Task: estimate the DFT (r2SCAN) result for ZnRu6Ta5 (Cmmm, No. 65).
Answer: wavelength (dip in reflectance) 620 nm and reflectance (dip in reflectance) 51 %

Task: estimate the DFT (r2SCAN) result for InZnPtZr (F-43m, No. 216).
Answer: wavelength (dip in reflectance) 610 nm and reflectance (dip in reflectance) 45 %

Task: estimate the DFT (r2SCAN) result for AgPt3Mg4 (R-3m, No. 166).
Answer: wavelength (dip in reflectance) 560 nm and reflectance (dip in reflectance) 65 %

Task: estimate the DFT (r2SCAN) result for Zn5Y4Ba (P4/mmm, No. 123).
Answer: wavelength (dip in reflectance) 400 nm and reflectance (dip in reflectance) 48 %

Q: What does DFT (r2SCAN) give for Pt2LaSrAs2 (P-3m1, No. 164)?
A: The wavelength (dip in reflectance) is 480 nm and the reflectance (dip in reflectance) is 29 %.

Task: estimate the r2SCAN+rVV10 result for BiIn2 (I4/mmm, No. 139).
Answer: wavelength (dip in reflectance) 460 nm and reflectance (dip in reflectance) 73 %

Task: estimate the DFT (r2SCAN) result for ZnPtYCa (Amm2, No. 38).
Answer: wavelength (dip in reflectance) 480 nm and reflectance (dip in reflectance) 45 %

Task: estimate the DFT (r2SCAN) result for TaCoAl5 (P4/mmm).
Answer: wavelength (dip in reflectance) 420 nm and reflectance (dip in reflectance) 43 %